First-principles data

| Compound | Symmetry | System | Method | Remark | Shortest distance from Ag to its first shell of neighbours [Å] | Longest distance from Ag to its first shell of neighbours [Å] |
|---|---|---|---|---|---|---|
| Ba2MgAgAl4 | C2/m | -0.8% uniaxial strain along [010] | DFT (r2SCAN) | doubtful: the k-mesh, or the interpolation on it, may be too coarse | 2.650 | 2.657 |